Computed values

Calculations on Zr2Si on Ge(110) with r²SCAN with HSE06 band edges yield an electron barrier of 0.562 eV and a hole barrier of 0.0905 eV. With r²SCAN+rVV10 with HSE06 band edges, we obtain for the cubic ScPt (110)/tetragonal Ba2SnO4 (001) interface (remark: this method failed a lab check: a barrier's change between two metals on one substrate) an electron barrier of 0.419 eV and a hole barrier of 4.00 eV. With r²SCAN+rVV10 with HSE06 band edges, we obtain for Ag(111) on La2SiO5(−101) (X1 oxyorthosilicate structure) an electron barrier of 2.93 eV. Calculations on the fluorite-type PrH2 (111)/orthorhombic ScAlN2 (010) [wurtzite (10-10)] interface with r²SCAN+rVV10 with HSE06 band edges (remark: this method failed a lab check: a barrier's change between two metals on one substrate; 4f levels left out) yield an electron barrier of 1.68 eV and a hole barrier of 2.53 eV. With r²SCAN+rVV10 with HSE06 band edges, we obtain for Pm-3m PrMg(110) on Pm-3m SrTiO3(110), fit 2 (remark: this method failed a lab check: a barrier's change between two metals on one substrate; 4f levels left out) an electron barrier of 0.0747 eV and a hole barrier of 3.26 eV. Calculations on GaN covered by amorphous Al0.7Zn0.3O0.98N0.25 with r²SCAN with hybrid band edges (remark: a learned potential made the glass; this method failed a lab check: barrier for electrons) yield an electron barrier of 1.40 eV. With r²SCAN+rVV10 with HSE06 band edges, we obtain for ML α-In2Se3 (tetrahedral In down) on a Ca2N electrode (remark: the sheet didn't stay whole; this method failed a lab check: a barrier's change between two contacts, against spectra) an electron barrier of 0.632 eV and a hole barrier of 0.906 eV. Calculations on Fm-3m NdS(100) on Im-3 IrP3(100) with r²SCAN+rVV10 with HSE06 band edges (remark: this method failed a lab check: a barrier's change between two metals on one substrate; 4f levels left out) yield an electron barrier of 1.06 eV and a hole barrier of -0.368 eV. Calculations on P-6m2 LiPd(10-10) on R3m CsGeI3(11-20), fit 2 with r²SCAN+rVV10 with HSE06 band edges (remark: this method failed a lab check: a barrier's change between two metals on one substrate) yield an electron barrier of 0.476 eV and a hole barrier of 0.592 eV. Calculations on monolayer antimonene on Ta(111) with r²SCAN+rVV10 with HSE06 band edges (remark: the sheet didn't stay whole; this method failed a lab check: a barrier's change between two contacts, against spectra) yield an electron barrier of 1.13 eV and a hole barrier of 0.336 eV. With r²SCAN+rVV10 with HSE06 band edges, we obtain for the orthorhombic PdSi (011)/hexagonal InN (10-10) interface (remark: this method failed a lab check: a barrier's change between two metals on one substrate) an electron barrier of -0.782 eV and a hole barrier of 1.47 eV. With r²SCAN+rVV10 with HSE06 band edges, we obtain for ML WS2 on a PtTe2 electrode (remark: this method failed a lab check: a barrier's change between two contacts, against spectra) an electron barrier of 0.627 eV and a hole barrier of 1.44 eV. Calculations on P21/m Ta2Se3(10-1) on Pca21 HfO2(100) with r²SCAN+rVV10 with HSE06 band edges (remark: this method failed a lab check: a barrier's change between two metals on one substrate) yield an electron barrier of 2.35 eV and a hole barrier of 3.69 eV. Calculations on the Y2Si2O7 (111) (thortveitite type)–Bi (0001) interface with r²SCAN+rVV10 with HSE06 band edges yield an electron barrier of 3.03 eV. Calculations on ML ZrSe2 on a Sc (10-10) electrode with r²SCAN+rVV10 with HSE06 band edges (remark: the sheet didn't stay whole; this method failed a lab check: a barrier's change between two contacts, against spectra) yield an electron barrier of 0.322 eV and a hole barrier of 0.720 eV. Calculations on the tetragonal MoO2 (100)/monoclinic MgV2O6 (001) interface with r²SCAN+rVV10 with HSE06 band edges (remark: this method failed a lab check: a barrier's change between two metals on one substrate) yield an electron barrier of 2.45 eV and a hole barrier of 1.53 eV. Calculations on the monoclinic Ni3Sn4 (001)/cubic Mg3NF3 (100) interface with r²SCAN+rVV10 with HSE06 band edges (remark: this method failed a lab check: a barrier's change between two metals on one substrate) yield an electron barrier of 2.53 eV and a hole barrier of 2.95 eV. Calculations on monolayer MoS2 on Ta(100) with r²SCAN+rVV10 with HSE06 band edges (remark: the sheet didn't stay whole; this method failed a lab check: a barrier's change between two contacts, against spectra) yield an electron barrier of 0.959 eV and a hole barrier of 1.12 eV. With r²SCAN+rVV10 with HSE06 band edges, we obtain for the cubic HfN (100)/trigonal ZrSe2 (0001) interface, fit 2 (remark: this method failed a lab check: a barrier's change between two metals on one substrate) an electron barrier of 0.135 eV and a hole barrier of 0.710 eV. Calculations on Cmcm ZrSi2(001) on Cmc21 Al4CO4(010) with r²SCAN+rVV10 with HSE06 band edges (remark: this method failed a lab check: a barrier's change between two metals on one substrate) yield an electron barrier of 1.54 eV and a hole barrier of 3.67 eV. Calculations on the AuCu3-type TmIn3 (100)/cubic RbH (100) interface with r²SCAN+rVV10 with HSE06 band edges (remark: this method failed a lab check: a barrier's change between two metals on one substrate; 4f levels left out) yield an electron barrier of 0.199 eV and a hole barrier of 3.70 eV. With r²SCAN+rVV10 with HSE06 band edges, we obtain for the fcc Cu (100)/orthorhombic BaSiO3 (001) interface (remark: this method failed a lab check: a barrier's change between two metals on one substrate) an electron barrier of 2.48 eV and a hole barrier of 3.98 eV. With r²SCAN+rVV10 with HSE06 band edges, we obtain for the fcc Pt (111)/monoclinic Zn2V2O7 (110) interface (remark: this method failed a lab check: a barrier's change between two metals on one substrate) an electron barrier of 0.575 eV and a hole barrier of 2.88 eV. Calculations on Fm-3m Ca(100) on Cmcm AgCuS(010), fit 3 with r²SCAN+rVV10 with HSE06 band edges (remark: this method failed a lab check: a barrier's change between two metals on one substrate) yield an electron barrier of -0.00853 eV and a hole barrier of 1.14 eV. With r²SCAN+rVV10 with HSE06 band edges, we obtain for ML Sb2Te3 on an Ag (111) electrode (remark: this method failed a lab check: a barrier's change between two contacts, against spectra) an electron barrier of -0.287 eV and a hole barrier of 1.02 eV. Calculations on the fcc Au (111)/tetragonal Sr2ZnN2 (001) interface, fit 3 with r²SCAN+rVV10 with HSE06 band edges (remark: this method failed a lab check: a barrier's change between two metals on one substrate) yield an electron barrier of 1.27 eV and a hole barrier of 0.351 eV. With r²SCAN+rVV10 with HSE06 band edges, we obtain for Cmcm ZrSi2(010) on Fm-3m SrO(100) (remark: this method failed a lab check: a barrier's change between two metals on one substrate) an electron barrier of 0.630 eV and a hole barrier of 4.14 eV. With r²SCAN+rVV10 with HSE06 band edges, we obtain for the hexagonal MoC (10-10)/trigonal SrZn2As2 (10-11) interface (remark: this method failed a lab check: a barrier's change between two metals on one substrate) an electron barrier of 0.698 eV and a hole barrier of 0.389 eV. Calculations on the cubic SrHg (110)/cubic BAs (110) interface with r²SCAN+rVV10 with HSE06 band edges (remark: this method failed a lab check: a barrier's change between two metals on one substrate) yield an electron barrier of 1.43 eV and a hole barrier of 0.321 eV. With r²SCAN+rVV10 with HSE06 band edges, we obtain for the hexagonal WC (10-10)/cubic GaAs (100) interface (remark: this method failed a lab check: a barrier's change between two metals on one substrate) an electron barrier of 1.00 eV and a hole barrier of 0.302 eV. Calculations on NiSi2 on top of Si (110), with segregated Al with r²SCAN with HSE06 band edges (remark: this method failed a lab check: a barrier's change on adding atoms) yield an electron barrier of 0.451 eV and a hole barrier of 0.668 eV. With r²SCAN+rVV10 with HSE06 band edges, we obtain for the tetragonal Mo2B (001)/cubic GaP (110) interface, fit 2 (remark: this method failed a lab check: a barrier's change between two metals on one substrate) an electron barrier of 1.25 eV and a hole barrier of 0.966 eV.